First-principles data

optB88-vdW predicts that Zn3Al (C2/m, no. 12) has a bulk elastic modulus of 74 GPa. SevenNet-0 (machine-learned potential) gives strontium hexafluorogermanate (Fm-3m, no. 225) a bulk elastic modulus of 51 GPa. r2SCAN meta-GGA gives GaAl2BP4 (R3m, no. 160) (+2.4% equibiaxial strain in (0001)) an out-of-plane strain normal to (0001) of -1.011 %. DFT (PBEsol) predicts that SnNb2GaSb2 (P-4m2, no. 115) has a lowest q = 0 optical phonon frequency ν_opt (minus sign if imaginary) of 94.20 cm⁻¹. HSE06 hybrid DFT predicts that MnCo3Ga4 (P4/mmm, no. 123) (+3% [001] uniaxial strain, lateral dimensions fixed) has a magnetization M of 0.90 Bohr magnetons per atom. MACE-MPA-0 (machine-learned potential) predicts that Mo2PtAu (Cmmm) has a Hill shear modulus of 100.7 GPa, a Young's modulus E in the Hill approximation of 268.9 GPa, a Hill-averaged Poisson ratio of 0.335, a longitudinal wave velocity of the polycrystalline aggregate of 5.165 km/s, a transverse acoustic velocity vT in polycrystalline form of 2.575 km/s and an elastic Debye temperature θD of 341.7 K. PET-MAD-S 1.6 (machine-learned potential) gives HfThCl8 (I-4m2, no. 119) an atomic volume of 25.2 Å³/atom. r2SCAN+D3(BJ) gives ordered HgBr1.5I0.5 (Cm, no. 8) (at a pressure of 1 GPa) a lowest q = 0 optical phonon frequency ν_opt (minus sign if imaginary) of 16.45 cm⁻¹. DFT (PBEsol) gives MgAg2SiS4 (I-4, no. 82) (remark: without LO-TO splitting) a top zone-centre optical mode of 488 cm⁻¹. DFT (PBEsol) gives RbAgS (P4/nmm, no. 129) an electron band mass of 0.18 m_0. As measured, GeO (phase not stated) has a formation enthalpy of -261.9 kJ/mol (298 K). r2SCAN+rVV10 predicts that germanium monoxide (Pca2_1, no. 29) has an E_form of -1.26 eV/atom. HSE06 hybrid DFT gives Sr2EuAl (P4mm, no. 99) a C13 of 12.03 GPa, a C33 of 24.22 GPa, a C44 of 14.92 GPa, a maximum site-projected spin moment of 7.053 Bohr magnetons, a Hill-averaged Poisson ratio of 0.202 and a longitudinal wave velocity of the polycrystalline aggregate of 3.153 km/s. DFT (PBEsol) gives YSc2Ga3N6 (P-3m1, no. 164) a mh* (harmonic average over directions) of 0.514 m_0. Experiment gives TiAl (γ, P4/mmm) a Poisson's ratio of 0.238. DFT (PBEsol) predicts that L10 titanium aluminide has a C13 of 91.55 GPa, a C33 of 175.1 GPa, a C44 of 120.3 GPa, a Hill-averaged Poisson ratio of 0.254, a longitudinal wave velocity of the polycrystalline aggregate of 7.391 km/s and a transverse acoustic velocity vT in polycrystalline form of 4.246 km/s. r2SCAN meta-GGA gives La2PdCuGe2 (P-6m2, no. 187) (+2.4% [1-100] uniaxial strain, lateral dimensions fixed) a D(E) averaged from about 0.2 eV below to about 0.2 eV above EF of 0.555 states/eV per atom, an E_strain of 6.266 meV atom⁻¹ and an axial stress under uniaxial loading (tensile positive) of 3.503 GPa. TASK gives NaK3TiS4 (P-43m) (on the lattice of NaAg3TiS4) a calculated Eg of 2.07 eV. vdW-DF-cx predicts that Sc2O (P-3m1, no. 164) has a lowest q = 0 optical phonon frequency ν_opt (minus sign if imaginary) of 188.6 cm⁻¹. HSE06 hybrid DFT predicts that CaAgZnSi2 (I-4m2, no. 119) has a C33 of 154.6 GPa, a C44 of 57.58 GPa, a Hill-averaged Poisson ratio of 0.236, a longitudinal wave velocity of the polycrystalline aggregate of 5.475 km/s, a transverse acoustic velocity vT in polycrystalline form of 3.219 km/s and an elastic Debye temperature θD of 400.4 K. PET-OMat-S (machine-learned potential) predicts that NaZnP (P4/nmm) has an atomic volume of 19.1 Å³/atom. DFT (PBEsol) predicts that BaLaSn2O6 (Fm-3m, no. 225) has a calculated Eg of 0.00 eV. SevenNet-l3i5 (machine-learned potential) predicts that MnCuGa (P6_3/mmc, no. 194) has an atomic volume of 13.8 Å³/atom. HSE06 hybrid DFT gives Ta4Nb2Mo (Cmmm, no. 65) a transverse acoustic velocity vT in polycrystalline form of 2.053 km/s and an elastic Debye temperature θD of 263.0 K. PET-OMat-S+D3(BJ) (machine-learned potential) predicts that BeZnS2 (Pmn2_1, no. 31) has a Hill shear modulus of 47.36 GPa, a Young's modulus E in the Hill approximation of 120.0 GPa, a total-energy difference E − E_P-4m2 of -7.59 meV atom⁻¹, a Hill-averaged Poisson ratio of 0.267, a longitudinal wave velocity of the polycrystalline aggregate of 6.533 km/s and a transverse acoustic velocity vT in polycrystalline form of 3.686 km/s. MACE-MPA-0 (machine-learned potential) predicts that CuInSiS4 (I-4, no. 82) has a C44 of 30.96 GPa, a Hill-averaged Poisson ratio of 0.290, a longitudinal wave velocity of the polycrystalline aggregate of 4.397 km/s, a transverse acoustic velocity vT in polycrystalline form of 2.390 km/s and an elastic Debye temperature θD of 282.1 K. vdW-DF3-opt1 predicts that ZrCdZn2 (F-43m, no. 216) has an atomic volume of 17.5 Å³/atom. optPBE-vdW predicts that ordered Si1.5Sn0.5C (Cm, no. 8) has an atomic volume of 16.3 Å³/atom. BLYP gives AgIn3Sb2Te2 (P-4m2) (+3% biaxial strain in the (001) plane) an atomic volume of 39.5 Å³/atom. PET-OMat-S (machine-learned potential) gives Ga4C3 (R-3m) (remark: without LO-TO splitting) a top zone-centre optical mode of 636 cm⁻¹. r2SCAN meta-GGA gives MnCu2Ga (Fm-3m) a lattice parameter a of 5.916 Å, a crystallographic density Dx of 8.077 g/cc and a mean nearest-neighbour (NN) spacing of 2.562 Å. r2SCAN meta-GGA gives Sc5Ru (C2/m, no. 12) an E_form of -0.25 eV/atom. rVV10 gives Nb2O2IBr3 (P1, no. 1) an atomic volume of 24.3 Å³/atom. HSE06 hybrid DFT predicts that ordered TaSi0.75Ge0.25 (C2/m, no. 12) has a D(E) averaged from about 0.2 eV below to about 0.2 eV above EF of 0.286 states/eV per atom.